[WC] Ca2BN2F (0 0 1) (Pnma, orthorhombic), 9.9 Å thin film: conduction band minimum below the vacuum level = 1.53 eV
[optB88-vdW] BaNiF6, (11-20)-cut slab, thickness t ≈ 11 Å: conduction band minimum below the vacuum level = 7.26 eV
[DFT-LDA] orthorhombic CaTiO3 (Pnma), (001) surface, 5.3 Å film: conduction band minimum below the vacuum level = 3.39 eV
[HSE] Cu2CdSiS2Se2 (1 1 0) (Fmm2, orthorhombic), 8.3 Å thin film: conduction band minimum below the vacuum level = 4.90 eV
[r2SCAN+rVV10] ScPb2BiO6 (P21/c), (010) surface, 11.7 Å film: conduction band minimum below the vacuum level = 4.68 eV
[r²SCAN] Sc2InN3 (0 1 0) (Pmmn, orthorhombic), 9.1 Å thin film: conduction band minimum below the vacuum level = 2.57 eV
[optB88-vdW] Pb3Se2Te (P-3m1), (10-10) surface, 11.4 Å film: conduction band minimum below the vacuum level = 4.13 eV
[WC] cubic K2GeF6 (1 1 0), 5.8 Å thin film: conduction band minimum below the vacuum level = 1.69 eV
[HSE] Na2LiPSe4 (1 0 0) (I-4, tetragonal), 10.7 Å thin film: conduction band minimum below the vacuum level = 3.52 eV
[DFT-LDA] CaTlI3, Pb substituting for Tl in a sheet, 1 in 6: conduction band minimum below the vacuum level = 3.27 eV
[rev-vdW-DF2] TaVMo2O11 (R3m), sheet, 2 layers (remark: doubtful): conduction band minimum below the vacuum level = 7.95 eV
[r²SCAN] Pb2SnS2Te (10-10) (P-3m1, trigonal), 7.4 Å thin film: conduction band minimum below the vacuum level = 3.75 eV
[GGA-PBEsol] InAl2As3 (1 1 0) (Cmc21, orthorhombic), 12.3 Å thin film: conduction band minimum below the vacuum level = 3.91 eV
[r2SCAN+D3(BJ)] Rb2PdO2 (Cmc21), (010) surface, 16.8 Å film: conduction band minimum below the vacuum level = 1.26 eV
[HSE03] BSe, C(B) defect in a sheet, 1/32 substitution: conduction band minimum below the vacuum level = 3.13 eV
[AM05] matlockite-type BaFI (1 0 0) (P4/nmm, tetragonal), 9.2 Å thin film: conduction band minimum below the vacuum level = 0.66 eV
[PBEsol+D3(BJ)] K2Hg2AsSb (11-20) (P3m1, trigonal), 9.3 Å thin film: conduction band minimum below the vacuum level = 3.09 eV
[SCAN] NaIrS2 (10-10) (P-3m1, trigonal), 12.6 Å thin film: conduction band minimum below the vacuum level = 4.08 eV
[sX-LDA] AcAt3 (0001) (P63/m, hexagonal), 12.3 Å thin film: conduction band minimum below the vacuum level = 3.43 eV
[HISS] CsSnS3 (1 1 0) (P-1, triclinic), 7.2 Å thin film: conduction band minimum below the vacuum level = 2.45 eV
[HSE] Cs2SnBr4I2 (1 0 1) (I4/mmm, tetragonal), 12.8 Å thin film: conduction band minimum below the vacuum level = 4.45 eV
[HISS] InGa2Sb3 (Cmc21), (110) surface, 8.6 Å film: conduction band minimum below the vacuum level = 3.62 eV
[HSE] In4PAsSb2 (11-20) (P3m1, trigonal), 6.6 Å thin film: conduction band minimum below the vacuum level = 4.00 eV
[DFT-LDA] Sb2Se3 (0 1 0) (P21/m, monoclinic), 8.0 Å thin film: conduction band minimum below the vacuum level = 4.20 eV [experiment: Sb2Se3 (Pnma): electron affinity 4.15 eV]
[HSE] YCuOSe (1 0 0) (P4/nmm, tetragonal), 5.8 Å thin film: conduction band minimum below the vacuum level = 2.66 eV
[MS1] HgZn2Te3 (1 0 0) (I-4m2, tetragonal), 6.6 Å thin film: conduction band minimum below the vacuum level = 3.74 eV
[GGA-PBEsol] Sr3Cd2P4 (0 1 0) (C2/m, monoclinic), 6.4 Å thin film (remark: doubtful: the cells may differ in a second way, such as a distortion that only some of them made, so their differences needn't come from the stated change): conduction band minimum below the vacuum level = 3.32 eV
[HSE] MgCdHg2Te4 (11-20) (R3m, rhombohedral), 6.9 Å thin film: conduction band minimum below the vacuum level = 3.68 eV
[vdW-DF-cx] CdZnSSe (0 1 0) (Pm, monoclinic), 14.1 Å thin film: conduction band minimum below the vacuum level = 3.99 eV
[sX-LDA] BaPbF6 (11-20) (R-3, rhombohedral), 7.4 Å thin film: conduction band minimum below the vacuum level = 5.95 eV
[v2-sregTM] scheelite-type BaMoO4 (0 0 1) (I41/a, tetragonal), 6.3 Å thin film: conduction band minimum below the vacuum level = 2.60 eV
[BLYP] Ag2PdF4, (010)-cut slab, with a thickness of about 9 Å, orientation given in the ordered crystal's own axes: conduction band minimum below the vacuum level = 4.32 eV